Simulation summary

rSCAN predicts that beta1-NiZn has a DOS within ~0.2 eV of EF of 0.286 states/eV per atom and an average vF of 7.913 10⁵ m/s.
PBE gives hcp In (P63/mmc) a DOS within ~0.2 eV of EF of 0.475 states/eV per atom, an average vF of 13.35 10⁵ m/s, a Hill-averaged shear modulus GH of 2.77 GPa, a Young's modulus E in the Hill approximation of 8.10 GPa, a C11 of 34.52 GPa and a C12 of 32.24 GPa. Experiment gives In (A6, I4/mmm) a shear modulus of 3.68 GPa. Experiment gives In (tetragonal, I4/mmm) a Young's modulus of 10.79 GPa.
optB86b-vdW gives CrMoN2 (P-3m1) (at 4 GPa) (remark: doubtful) a DOS within ~0.2 eV of EF of 0.673 states/eV per atom and an average vF of 4.393 10⁵ m/s.
vdW-DF-cx gives TaWSSe3 (#156) (-2% uniaxial deformation along [11-20]) a DOS within ~0.2 eV of EF of 0.437 states/eV per atom.
rev-vdW-DF2 gives WPCl (#187) (at 1 GPa) a DOS within ~0.2 eV of EF of 0.648 states/eV per atom.
PBEsol predicts that HfN (#194) (+1.2% uniaxial deformation along [0001]) has a DOS within ~0.2 eV of EF of 0.265 states/eV per atom, an energy difference ΔE with respect to the unstrained lattice of 2.664 meV per atom and an applied uniaxial stress (σ > 0 for tension) of 6.279 GPa.
PBE gives La2RuGaO6 (#123) (at 3 GPa) a DOS within ~0.2 eV of EF of 0.317 states/eV per atom, a spin polarisation near the Fermi level of -19.41 % and a maximum spin magnetic moment on a single atom of 0.403 μ_B.
PBE predicts that B2 AuZn (#221) has a DOS within ~0.2 eV of EF of 0.237 states/eV per atom and an average vF of 14.59 10⁵ m/s.
PBEsol predicts that MoWO5 (#107) has a DOS within ~0.2 eV of EF of 0.406 states/eV per atom.
LDA gives Al3P2As (#164) (ε_biax = +3% in the (0001) plane, all other strains zero) a DOS within ~0.2 eV of EF of 0.364 states/eV per atom.
rev-vdW-DF2 gives SnGe (P63/mmc) a DOS within ~0.2 eV of EF of 0.531 states/eV per atom and an average vF of 10.41 10⁵ m/s.
optB88-vdW predicts that MgGe2SnO5 (#156) has a DOS within ~0.2 eV of EF of 0.089 states/eV per atom.
PBEsol predicts that Cu3HgC (#221) ((001) in-plane biaxial strain of +1.2%) (remark: doubtful) has a DOS within ~0.2 eV of EF of 0.302 states/eV per atom.
r2SCAN gives CoSe (#194) (at 2 GPa) a DOS within ~0.2 eV of EF of 0.759 states/eV per atom and an average vF of 2.960 10⁵ m/s.
PBE predicts that Ag3Au5 (#139) ((110) in-plane biaxial strain of +2%) (remark: doubtful: the k-mesh, or the interpolation on it, may be too coarse) has a DOS within ~0.2 eV of EF of 0.265 states/eV per atom.
revPBE predicts that TiNbGe2Si2 (#22) (+2% uniaxial deformation along [010]) has a DOS within ~0.2 eV of EF of 0.290 states/eV per atom.
r2SCAN gives Cs2InBiCl6 (#123) (strained +1.5% in shear between [110] and [001]) (remark: doubtful) a DOS within ~0.2 eV of EF of 0.165 states/eV per atom.
revPBE predicts that Rb2Sn2H5Br (#123) (at 4 GPa) (remark: doubtful) has a DOS within ~0.2 eV of EF of 0.071 states/eV per atom.
PBEsol predicts that α-MoSi2 (I4/mmm) has a DOS within ~0.2 eV of EF of 0.086 states/eV per atom.
LDA (VWN) gives Co2Ni5 (#71) (+2% uniaxial deformation along [100]) a DOS within ~0.2 eV of EF of 1.314 states/eV per atom, a spin polarisation near the Fermi level of -74.45 % and a maximum spin magnetic moment on a single atom of 1.645 μ_B.
r2SCAN+D3(BJ) predicts that ScNbSe2Te2 (#187) has a DOS within ~0.2 eV of EF of 0.968 states/eV per atom.
PBE+D3(BJ) predicts that AgInO2 (#99) (remark: doubtful) has a DOS within ~0.2 eV of EF of 0.338 states/eV per atom and an average vF of 1.916 10⁵ m/s.
PBEsol predicts that Ta2W2CN3 (#44) (uniaxial ε_[100] = +2.4%, ε⊥ = 0) has a DOS within ~0.2 eV of EF of 0.253 states/eV per atom, an energy difference ΔE with respect to the unstrained lattice of 12.21 meV per atom and an applied uniaxial stress (σ > 0 for tension) of 15.50 GPa.
PBE predicts that Au5Sn (#155) (-3% uniaxial deformation along [1-100]) has a DOS within ~0.2 eV of EF of 0.276 states/eV per atom, an energy difference ΔE with respect to the unstrained lattice of 3.324 meV per atom and an applied uniaxial stress (σ > 0 for tension) of -2.247 GPa.